Relaxed structures from a DFT study of the reaction H2* → 2 H* on Al-terminated RuAl(100) precovered with 20.5 H per nm²

They can include metastable forms and reference structures, such as a clean host or a free molecule. Learned potentials proposed many of the starting structures, and made any amorphous part.

A slab (Al48H22Ru36), relaxed in rev-vdW-DF2 with the first 48 atoms held:
106
Lattice="10.7907 0 0 -4.1503 9.9606 0 0 0 25" pbc="T T F"
Al 0 0 6
Al 4.15 0.83 6
Al 8.3 1.66 6
Al 1.66 2.49 6
Al 5.81 3.32 6
Al -0.83 4.15 6
Al 3.32 4.98 6
Al 7.471 5.81 6
Al 0.83 6.64 6
Al 4.98 7.471 6
Al -1.66 8.3 6
Al 2.49 9.131 6
Ru 2.075 0.415 7.496
Ru 6.225 1.245 7.496
Ru -0.415 2.075 7.496
Ru 3.735 2.905 7.496
Ru 7.886 3.735 7.496
Ru 1.245 4.565 7.496
Ru 5.395 5.395 7.496
Ru -1.245 6.225 7.496
Ru 2.905 7.056 7.496
Ru 7.055 7.886 7.496
Ru 0.415 8.716 7.496
Ru 4.565 9.546 7.496
Al 0 0 8.993
Al 4.15 0.83 8.993
Al 8.3 1.66 8.993
Al 1.66 2.49 8.993
Al 5.81 3.32 8.993
Al -0.83 4.15 8.993
Al 3.32 4.98 8.993
Al 7.471 5.81 8.993
Al 0.83 6.64 8.993
Al 4.98 7.471 8.993
Al -1.66 8.3 8.993
Al 2.49 9.131 8.993
Ru 2.075 0.415 10.489
Ru 6.225 1.245 10.489
Ru -0.415 2.075 10.489
Ru 3.735 2.905 10.489
Ru 7.886 3.735 10.489
Ru 1.245 4.565 10.489
Ru 5.395 5.395 10.489
Ru -1.245 6.225 10.489
Ru 2.905 7.056 10.489
Ru 7.055 7.886 10.489
Ru 0.415 8.716 10.489
Ru 4.565 9.546 10.489
Al 1.663 2.494 11.92
Al 6.638 9.957 11.92
Al 4.163 0.827 11.973
Al 8.288 1.663 11.973
Al 5.827 3.323 11.978
Al -0.837 4.161 11.973
Al 3.325 4.988 11.975
Al 7.474 5.794 11.978
Al 0.826 6.657 11.978
Al 4.975 7.463 11.975
Al -1.653 8.29 11.973
Al 2.474 9.128 11.978
Ru 2.085 0.408 13.513
Ru 6.225 1.245 13.521
Ru -0.425 2.082 13.513
Ru 3.758 2.909 13.496
Ru 7.897 3.728 13.528
Ru 1.24 4.588 13.496
Ru 5.397 5.394 13.516
Ru -1.245 6.225 13.521
Ru 2.903 7.057 13.516
Ru 7.06 7.863 13.496
Ru 0.404 8.723 13.528
Ru 4.543 9.541 13.496
Al 1.679 2.518 14.636
Al 6.622 9.932 14.636
Al 4.17 0.831 14.969
Al 8.281 1.659 14.969
Al 5.819 3.326 14.965
Al -0.837 4.169 14.969
Al 3.328 4.992 14.951
Al 7.468 5.8 14.965
Al 0.832 6.651 14.965
Al 4.973 7.459 14.95
Al -1.653 8.282 14.969
Al 2.481 9.125 14.965
H 2.027 0.447 15.2
H 6.225 1.245 15.189
H -0.367 2.042 15.2
H 3.742 2.91 15.17
H 7.894 3.73 15.195
H 1.247 4.574 15.17
H 5.396 5.395 15.184
H -1.245 6.225 15.189
H 2.904 7.056 15.184
H 7.054 7.876 15.17
H 0.407 8.721 15.195
H 4.558 9.541 15.17
H 3.275 4.913 16.538
H 5.025 7.538 16.538
H 4.071 0.887 16.554
H 8.38 1.603 16.554
H 5.808 3.312 16.551
H -0.747 4.099 16.554
H 7.476 5.815 16.551
H 0.824 6.635 16.551
H -1.743 8.352 16.554
H 2.492 9.138 16.551
